{"formula": "YSc7N8", "sg": "No. 225", "case": "neutral yttrium on the scandium site (site 2 of 2), 32-site supercell, all Δμ = 0 relative to the elemental phases", "xc": "BEEF-vdW", "E_form [eV]": 1.11}